According to PET-MAD-S 1.6+D3(BJ) (machine-learned potential), In2Te5 (Cmc21, no. 36) has a ΔHf of -0.32 eV/atom. In experiments on In2Te5 (phase not stated), the formation enthalpy is -175.3 kJ/mol (298.15 K).

According to PBE, a thin (0001)-oriented layer of Ag (about 12 Å thick, with Al for the outermost Ag) has a work function of 4.19 eV.

At the PBEsol level, Mg2HgZnO4 (Pmmm) (under +1% of biaxial strain in the (100) plane) shows a density of states within about 0.4 eV of the Fermi energy of 0.085 states/eV per atom.

At the PBE level, brookite TiO2 (0 1 0) (Pbca, no. 61) (13.9 Å film) shows an E_surf of 0.82 J/m2. Experimentally, TiO2 (brookite, Pbca) has a mean surface energy of 1 J/m² (calorimetry).

At the PET-OMAD-S (machine-learned potential) level, hexagonal Na3Bi (0001) (P63/mmc, no. 194) (14.4 Å film) shows an E_surf of 0.25 J/m2.

At the r²SCAN level, a neutral O vacancy (site 2 of 2) in 4H-BaRuO3 (P63/mmc) (40-atom cell) (remark: doubtful) shows a density of states within about 0.4 eV of the Fermi energy of 0.621 states/eV per atom.

At the PBEsol level, P_Si (site 6 of 13) in ordered Ge0.1875Si0.8125 (Cm, no. 8) (1 in 26) (remark: doubtful: it includes the strain energy of another functional's geometry) shows a ΔE_sub of 0.13 eV.

At the PBE+D3(BJ) level, neutral Mo_V in MoVS2Te2 (P3m1, no. 156) (24-atom cell) shows a total magnetization of the cell of 1.679 μB and a maximum site-projected spin moment of 0.415 μB.